Computed values

HSE06 ΔSCF on r2SCAN+rVV10 geometries gives a surface O atom (bonded to Si, and to Hf of the adsorbate; 0.3 Å below the adsorbate-free surface's top heavy atom) beside the adsorbed product of the step O-H* + Hf(MeCp)2Me(OMe) → O-Hf(MeCp)Me(OMe)* + MeCpH on hydroxylated α-cristobalite SiO2(101) (single silanols, 4.9 OH/nm²) (adsorbed at a surface density of 0.61 × 10¹⁴ per cm²) (remark: its lab check passed, but had no case like this; the product may have lower forms) an O 1s BE (vs. E_vac of the adsorbate-free surface, one-point calibration to experiment) of 536.62 eV and an O 1s relative binding energy (substrate line set to zero) of -1.34 eV.
HSE06 ΔSCF on r2SCAN+rVV10 geometries gives an O atom (bonded to Mo, and to Hf of the surface) of intact adsorbed MoO2Cl2 on fluorinated (001)-oriented m-HfO2 slab with 7.6 bridge-bonded F atoms per nm² (adsorbed at a surface density of 0.95 × 10¹⁴ per cm²) (remark: its lab check passed, but had no case like this; one of several forms of this termination; the surface is metastable, as it has a lower form; partly dissociated, with a bond stretched by over 18%) an O 1s BE (vs. E_vac of the adsorbate-free surface, one-point calibration to experiment) of 536.96 eV and an O 1s relative binding energy (substrate line set to zero) of 0.48 eV.
PBEsol ΔSCF on r2SCAN+rVV10 geometries gives a surface O atom (bonded to 2 Al, and to Si of the adsorbate; accepting an H bond from O; 0.1 Å above the adsorbate-free surface's top heavy atom) beside the adsorbed product of the step O-H* + SiH(NMe2)3 → O-SiH(NMe2)2* + HNMe2 on hydroxyl-terminated α-Al2O3(0001) at a bridging OH coverage of 15.3 nm⁻² (adsorbed at a surface density of 0.73 × 10¹⁴ per cm²) (remark: its lab check passed, but had no case like this; the product may have lower forms) an O 1s BE (vs. E_vac of the adsorbate-free surface, one-point calibration to experiment) of 535.17 eV and an O 1s relative binding energy (substrate line set to zero) of 0.83 eV.